Calculated properties

Formula & System & Functional & Remark & Furthest extent of the film's oxygen beyond its last cation layer towards the electrode [angstrom] \\
\hline
ferroelectric o-phase (Pca21) Hf$_{0.5}$Zr$_{0.5}$O$_2$ (001) layer between two grounded O-terminated RuO$_2$ (100) contacts & 8 cation planes thick, ordered alloy, rutile RuO2 strained to fit the film, abrupt single-domain model, polarization counted from cubic fluorite, with 1/2 H added for each outermost cation at its top interface, polarized away from the top interface, at the interface that the polarization points away from & r²SCAN+rVV10 & not checked against measurements; the film reconstructed here & 1.36 \\
a shorted capacitor of polar (Pca21) ZrO2 (111) between Ru(0001) electrodes & 6 cation planes thick, hcp Ru strained to fit the film, abrupt single-domain model, polarization counted from cubic fluorite, with 1/2 O removed and 1/2 F added for each outermost cation at its top interface, polarized away from the top interface, at the interface that the polarization points away from & r²SCAN+rVV10 & not checked against measurements & 0.83 \\